Q: What does DFT-PBEsol give for the band of the O-H stretch of hydrogen-bonded OH bonded to Si (the higher in wavenumber of 2 such; one mode per cell) at the reacting site after the step O-H* + SiPh(OMe)3 → O-SiPh(OMe)2* + MeOH on (101) surface of α-cristobalite SiO₂ with 4.9 Q³ silanols/nm² (1.6 nm² surface cell) (remark: such values missed their lab check in r2SCAN+rVV10; the product may have lower forms)?
A: The ω_harm is 3334 cm^-1.

Q: What does DFT-PBEsol give for the band of the symmetric P-H stretch of PH2 bonded to Si (one mode per cell) at the reacting site after the step PH3(g) → PH2* + H* (at an adatom and the nearest rest atom (bare Si and bare Si)) on clean Si(111)-2×2 with adatoms (1.5 nm² surface cell) (remark: the product may have lower forms)?
A: The ω_harm is 2272 cm^-1.